Calculated properties

| compound | space group | case | functional | remark | result |
|---|---|---|---|---|---|
| rock-salt InP | Fm-3m | - | DFT (LDA) | doubtful | electronic density of states near the Fermi level (within about 0.4 eV) 0.424 states/eV per atom |
| tetragonal MnPdNiGa(1 0 0) slab | I-4m2, #119 | 7.6 Å slab | DFT-r2SCAN | - | net magnetization 1.2 Bohr magnetons per atom |